Simulation summary

compound; space group; case; functional; remark; result
Zr2Fe3Si; P63/mmc; (11-22) surface; r²SCAN; -; surface energy 2.32 J/m²
AlFeLa2O6; R-3, No. 148; temperature: 300; HSE; without scattering by spins; "lattice thermal conductivity in its best direction at 300 K by the Boltzmann equation in HSE06 3.52 W/(m K); mean lattice thermal conductivity with one isotope of each element at 300 K by the Boltzmann equation in HSE06 3.17 W/(m K); lattice thermal conductivity along a at 300 K by the Boltzmann equation in HSE06 2.99 W/(m K); lattice thermal conductivity along b at 300 K by the Boltzmann equation in HSE06 2.99 W/(m K); lattice thermal conductivity along c at 300 K by the Boltzmann equation in HSE06 3.52 W/(m K)"
NbTi7N8; Fm-3m, No. 225; -; r²SCAN; -; theoretical band gap 0.00 eV
AlInBeTe4; I-4, No. 82; -; r²SCAN; -; "shear modulus 22 GPa; Young's modulus 54 GPa"
In6PtGe2O9; Fm-3m, No. 225; -; Kwant, on bands from HSE06 with spin-orbit coupling; or less, for an indirect gap, without phonons; peak forward tunnelling current -6 log₁₀ of A/cm²
melilite-type ZnSr2Ge2OS6; -; -; r2SCAN+rVV10; -; bulk modulus 52 GPa
InAsTe3; R3m, No. 160; -; r2SCAN+rVV10; -; net moment 0.00 μB per atom
BeCs2O2; P2_1/c, No. 14; -; r2SCAN+rVV10; -; net moment 0.00 μB per atom